crystal, system, method, remark, "log10 of the reactive sticking coefficient at 300 °C, neglecting site blocking by the layer"
the reaction CH3CH2OH* → CH3CH2O* + H* on Ru(0001) precovered with 0.6 cymene per nm², "1.59 nm² cell, cymene: p-cymene", harmonic transition-state theory on optB88-vdW//rev-vdW-DF2, the same calculation in rev-vdW-DF2 missed its lab check on clean surfaces' barriers; any barrier to entering the layer is left out, -0.3
breakdown of SiH(CH3)3* into SiH(CH3)2* and CH3* on an Ir(111) surface carrying a preadsorbed F layer of 11.6 atoms per nm², A = 1.03 nm², harmonic transition-state theory on rev-vdW-DF2, "this method missed its lab check on clean surfaces' barriers; any barrier to entering the layer is left out; only an estimate, as no saddle converged; may be too fast, as any rise to the separated fragments isn't counted", 0.0
surface reaction SiH3CH3(ad) → SiH2CH3(ad) + H(ad) on the Si termination of C54-TiSi2(111) in the presence of 8.8 preadsorbed Br atoms per nm², A = 1.36 nm², harmonic transition-state theory on r²SCAN+rVV10//rev-vdW-DF2, the same calculation in rev-vdW-DF2 missed its lab check on clean surfaces' barriers; the layer has a lower arrangement that the search missed; the surface itself rearranges; the search may have missed a lower arrangement of the layer; may include a further rebuilding of the surface; the layer is metastable, -10.5
H loss from SiHCl3* to give SiCl3* and H* on the Si-terminated (112) facet of tetragonal-phase MoSi2 already carrying 6.5 Br adatoms per nm², A = 1.24 nm², harmonic transition-state theory on optB88-vdW//rev-vdW-DF2, "the same calculation in rev-vdW-DF2 missed its lab check on clean surfaces' barriers; the layer has a lower arrangement that the search missed; the surface itself rearranges; counts from the reactant's rearranged layer; the top may be too high, as its layer is in a higher form than the reactant's; may be too fast, as any rise to the separated fragments isn't counted", -14.8